Simulation summary

At the HSE06 level, a nitrogen vacancy next to a carbon dopant on a nitrogen site in sinoite (Si$_2$N$_2$O) (lowest-energy configuration for each charge state) (remark: the supercell may bias an open shell's anisotropy; not checked against measurements) shows a minimum eigenvalue of the elastic dipole tensor P(q = -1), electron chemical potential at the VBM (positive for a defect that expands the host) of -10.6 eV, a P$_2$ (principal elastic dipole components ordered P$_1$ ≤ P$_2$ ≤ P$_3$, positive = expansive), q = -1, E$_F$ = E$_{VBM}$ of 4.1 eV and a maximum eigenvalue of the elastic dipole tensor P$_{ij}$ for q = -1 and E$_F$ = E$_{VBM}$ (positive = expansive) of 16.0 eV.

At the HSE06 on r2SCAN geometries level, an In atom (neighbours O at 2.06, 2.15, 2.21 and 2.27 Å; H at 2.25 Å; nearest metal In at 3.03 Å; 2.02 Å from the defect) with the most spin in its sphere at an O vacancy holding one H (charge 0; as H on metal; the missing O was bonded to 3 In and 1 Zn; nearest metals In at 2.0 Å, In at 2.1 Å, In at 2.4 Å, Zn at 2.5 Å and Zn at 3.5 Å) in amorphous In-Ga-Zn oxide (In:Ga:Zn = 2:1:1) (remark: not checked against measurements; a learned potential made the glass; it may ionize in a larger cell; this method's Ga and In couplings were 30 to 70% too small in two measured radicals; the isotropic part lacks core polarization; this form is never the stable one in HSE06) shows an a$_{iso}$(¹¹⁵In) of 2517 MHz, a ¹¹⁵In hyperfine coupling tensor principal component (smallest in magnitude) of 2449 MHz, a middle eigenvalue of the In-115 hyperfine matrix (ordered by magnitude) of 2453 MHz and a largest-magnitude principal value of the ¹¹⁵In hyperfine tensor of 2647 MHz.